First-principles data

- I loss from SiClI$_{3}$* to give SiClI$_{2}$* and I* on the Si-terminated (210) facet of HfSi (axis convention b < c < a): rev-vdW-DF2 (remark: it probably has a faster way to split) stretched Si-I bond length in the TS geometry (bond breaking) 3.41 Å, imaginary frequency of the transition state (magnitude, rigid slab) 16 cm-1, net QTAIM charge on the adsorbate in the transition state -1.44 e, change in forward activation energy on including zero-point energy 0.00 eV
- YAG (yttrium aluminum garnet) [Ia$\bar{3}$d], Cd at the Y position: DFT-HSE06 (remark: the carriers may be the host's own; a charge may not be stable; a further charge may be stable; not checked against measurements) highest stable charge state 1 e